* Li2NbBiO6 (No. 146), (0001) plane strained biaxially by -0.5%: PET-MAD-S 1.6+D3(BJ) (machine-learned potential) volume 11.4 Å³ per atom
* Sn3Si3N8 (P-6): r2SCAN calculated VBM–CBM gap 1.91 eV
* Ba3ZrTi2O9 (No. 25), (001) plane strained biaxially by +3.6%: HSEsol calculated VBM–CBM gap 3.39 eV
* Mo2V2S7Te (P3m1), +1% biaxial strain in the (0001) plane: PBE+D3(BJ) out-of-plane strain normal to (0001) -0.657 %
* Co4HfNbSi4 (Cmmm), +2.4% biaxial strain in the (010) plane: PBE+SOC calculated VBM–CBM gap 0.00 eV
* SiGe (No. 8): GW (G0W0 from PBEsol) calculated minimum direct energy gap 1.440 eV
* Ga4SeS3, sheet, in-plane uniaxial ε = -1.6%, ⊥ shortest lattice translation: LDA (remark: doubtful) EA 3.98 eV
* SnGeSi6 (No. 160), at 3 GPa: PBE volume 21.6 Å³ per atom